First-principles data

compound	space group	system	functional	remark	result
ordered TaSe0.25S1.75	R3m	-	SCAN+rVV10	-	average volume per atom 20 Å3/atom
Se3 Sn2 Te3 Ti1	P1	-	r²SCAN+rVV10	doubtful: it includes the strain energy of another functional's geometry	E_f -0.5 eV atom⁻¹
GdVO3	Pnma	(001) surface, 5.3 Å film	PET-OMat-S (machine-learned potential)	not the ground state	specific surface energy 1.3 J m-2
Ga1 In7 P7 Sb1	Cm	neutral indium self-interstitial, supercell of 32 atoms	r²SCAN+D4	-	theoretical HOMO-LUMO gap 0.000 eV
Ir2 Nb2 V3 Zr1	C2	-	MS2	doubtful: it includes the strain energy of another functional's geometry	excess enthalpy over a mechanical mixture of P-4m2 ZrNb5Ir2 and P-4m2 ZrV5Ir2 21.52 meV/atom
Ag2 Al5 Ca2 Ga1	Amm2	-	r²SCAN	-	E_f -0.3 eV atom⁻¹
ordered Hf0.75Ti0.25Ir3	P4/mmm	-	PBEsol+DMFT	-	long-time d-shell moment in the paramagnet (maximum over sites) 0.000 μB; largest instantaneous d-shell magnetic moment 1.562 μB
Co1 Cu4 Pt2	Immm	-	GGA-PBEsol	-	average DOS within approximately ±0.4 eV of the Fermi level 0.792 states/eV per atom; spin polarization ratio near the Fermi energy -51.90 %; highest spin moment of any atom 1.771 μB
Cd4 Hg1 S4 Te1	Cm	-	HSE	-	average volume per atom 27 Å3/atom
Pd2 Si2 Y1	-	slab cut parallel to the (100) plane, ~8 Å thick, outermost Pd replaced by Pt	r²SCAN	-	average DOS within approximately ±0.2 eV of the Fermi level 0.436 states/eV per atom
Fe4 Ti1 Zn40 Zr1	F-43m	-	r²SCAN-L	-	theoretical E_g 0.0 eV
V2ReMoS8	Pmm2	neutral S vacancy (next to 2 Re and 1 V), 24-atom cell	r²SCAN	-	average DOS within approximately ±0.4 eV of the Fermi level 0.370 states/eV per atom
C1 Nb1 V2 (010)	Cmcm	film thickness 13.2 Å	optB88-vdW	-	work function φ 4.1 eV
ordered Bi2S1.5Te1.5	Cm	neutral sulfur-on-tellurium antisite defect (site 2 of 3), 30-atom simulation cell, with respect to the elemental phases	r²SCAN+D3(BJ)	-	formation energy -0.2 eV
Hf3 S5 Se5 Ti2	Cm	2D form, 1 monolayer	HSE06+D3(BJ)	-	EA 5.2 eV
Mo3 S7 Te1 V1	Pm	bromine substitutional on sulfur (site 7 of 7), substitution level 1/14	r²SCAN+D3(BJ)	-	average DOS within approximately ±0.4 eV of the Fermi level 0.224 states/eV per atom
CoNi3B4	Pm	-	GGA-PBEsol	-	longitudinal sound speed in the polycrystalline material 7.876 km/s; transverse acoustic velocity v_T in polycrystalline form 4.113 km/s; θ_D from the mean sound velocity 691.2 K
SrZnGa	P63/mmc	(11-20) surface, 9.1 Å film	HISS+SOC	-	work function φ 3.4 eV
Ce2 Ga10 Ni1	I4/mmm	neutral vacant gallium site (site 2 of 4), supercell of 26 atoms	GGA-PBEsol	-	highest spin moment of any atom 0.666 μB
Mn	Cmcm	neutral vacancy (11-fold site), 24-atom simulation cell, with respect to the elemental phases	SevenNet-0 (machine-learned potential)	-	formation energy 1.0 eV
Ru6 Sc5 Zr1	C2/m	yttrium substitutional on scandium (site 3 of 3), substitution level 1/10	HSE	-	substitution energy E_sub 0.7 eV
Co1 O8 Re2	P-3m1	2D form, number of layers: 2	rev-vdW-DF2	-	net spin moment 0.3 Bohr magnetons per atom
Bi3 F16 Fe2 Sb1	Cm	-	HSE	-	density 5.830 g/cc; mean nearest-neighbor separation 2.085 Å; unit-cell edge length a 11.28 Å; length of lattice vector b 7.282 Å; c-axis lattice parameter 9.754 Å; angle between the a and c axes of the conventional cell 124.2 °
C1 Ga1 Mo2 (11-20)	R3m	film thickness 7.5 Å	HSE	-	work function φ 3.9 eV